Computed values

[a learned potential, in random cells that it relaxed and DFT didn't] Ru2VSi [Fm-3m]: energy of atomic ordering from a machine-learning force field (MLFF) = 58 meV/atom